Pb<sub>2</sub>GeS<sub>4</sub> (space group No. 14); r2SCAN+rVV10; hole effective mass at 3° from [10−1] 0.58 m_0; effective hole mass parallel to b 1.0 m_0; hole effective mass at 22° from [101] 2.8 m_0
SrLa<sub>2</sub>SnO<sub>6</sub> (space group No. 148); r²SCAN; in-plane (ab) hole effective mass 1.1 m_0; hole effective mass along c 2.6 m_0